Computed values

crystal	space group	case	theory	remark	result
Ba2C2Br	C2/c	-	TM	doubtful: the average over energy may be far from the value at the Fermi level itself, and can even change the other way	density of states within about 0.4 eV of the Fermi energy 0.364 states/eV per atom
Cu2ZnSiSe4	Pmn2_1	gallium on the zinc site (Ga_Zn), 1-in-4 replacement	r²SCAN	-	ΔE_sub 1.41 eV
Sn2SiGeO8	I-4m2	-	rigid-ion Morse (force field)	-	G_VRH 74.44 GPa; Hill-averaged Young's modulus 199.5 GPa; elastic stiffness coefficient c11 349.4 GPa; elastic stiffness coefficient c12 175.5 GPa; elastic stiffness coefficient c13 128.0 GPa; elastic stiffness coefficient c33 319.6 GPa
FeIr3Zn2	Cmmm	(010) surface, 6.3 Å film	r²SCAN	-	magnetic moment per atom 0.73 μB/atom
ScCo2BSi	I4mm	(100) facet, 3.6 Å thick	GGA-PBEsol	-	calculated energy gap 0.00 eV
Ca4IrO6	R-3c	Y substituting for Ca (8-fold site), 1 in 16	r2SCAN0	-	calculated largest spacing between adjacent energy levels near the Fermi level 2.638 eV; calculated gap between the highest occupied and lowest unoccupied levels 0.816 eV; M_tot per cell 3 μ_B; maximum local spin moment 0.591 μ_B
IrCo	R-3m	(10-11) facet, 9.1 Å thick	GGA-PBEsol	doubtful: this method may have relaxed the cell to another structure than the given one	surface energy σ 2.80 J m⁻²
MgZn2CdSSeTe2	P1	-	r²SCAN	-	heat of formation -0.83 eV/atom
PbSe2	I4/mcm	Zr substituting for Pb, 1 in 8	revTPSS	doubtful: it includes the strain energy of another functional's geometry	ΔE_sub -1.50 eV
In3VO4	Imm2	-	SCAN	-	calculated energy gap 1.32 eV
HfTa4C5	I4/m	-	r²SCAN	-	density of states within about 0.2 eV of the Fermi energy 0.276 states/eV per atom
ScTeSe4	C2/m	-	DFT-LDA	-	density of states within about 0.2 eV of the Fermi energy 0.586 states/eV per atom